Computed values

SiH4 adsorbed on bare RuO2(110), coverage 0.85 per nm², intact by rev-vdW-DF2 (remark: at best metastable, as a reacted form is lower in r2SCAN+rVV10) => d<sub>min</sub>(H_ads-Ru_surf) 1.74 Å
atomic H adsorbed on Al-terminated RuAl(100) precovered with 7.4 CH3 per nm², 1.07 nm² cell by rev-vdW-DF2 => d<sub>min</sub>(H–Ru), adsorbate H to surface Ru 1.65 Å